Compound & Symmetry & System & Theory & Remark & Surface energy [J/m2] \\
\hline
Mn$_5$SiB$_2$ & I4/mcm & (213) slab & DFT-r2SCAN & - & 2.32 \\
ZrMnPt6 & P4/mmm & (112) surface & DFT-r2SCAN & - & 1.92 \\
FeMnP$_2$ & Pmc2$_1$ & (011) slab & DFT-r2SCAN & - & 1.33 \\
MnZn$_4$S$_5$ & P3m1 & (11$\bar{2}$2) slab & DFT-r2SCAN & perhaps lowered by a distortion & 0.65 \\
SrLu2O4 & Pnma & (100) surface & DFT-r2SCAN & - & 1.22 \\
Na$_2$BaMgP$_2$O$_8$ & P$\bar{3}$ & (11$\bar{2}$4) slab & DFT-r2SCAN & - & 0.84 \\
LiZnPS$_4$ (lithium zinc thiophosphate) & I$\bar{4}$ & (100) slab & DFT-r2SCAN & - & 0.33 \\
MnCrZr & Pm & (100) slab & DFT-r2SCAN & - & 1.90 \\